Calculated properties

compound  symmetry  theory  E_form [eV/atom]
Nb3Mo2Cu2  R3m  PET-OMAD-S (machine-learned potential)  0.32